Simulation summary

Within HSE06, Y2InN(001) (space group Cmcm) (4.8 Å film) is found to have a calculated band gap of 0.00 eV.
Within r²SCAN, Ta3Mo(100) (space group Pmma) (4.6 Å film) is found to have a calculated band gap of 0.00 eV.
Sn2AsTe (space group R-3m) was studied in PBEsol, where its calculated band gap equals 0.00 eV.
Within HSE06, SrCoSeO6(11-20) (space group P312) (7.3 Å film) is found to have a calculated band gap of 2.66 eV.
Within HISS, InMnF3 (space group Ama2) (remark: not the ground state) is found to have a calculated band gap of 3.29 eV.
IrNi2Sb6 (space group P-31m) was studied in HISS, where its calculated band gap equals 0.00 eV.
Within optB88-vdW, the (11-20) surface of Rh2Zn4GeSi (space group P-6m2) (6.1 Å film) is found to have a calculated band gap of 0.00 eV.
Au13Cu2(110) (space group P-1) (7.9 Å film) was studied in WC, where its calculated band gap equals 0.00 eV.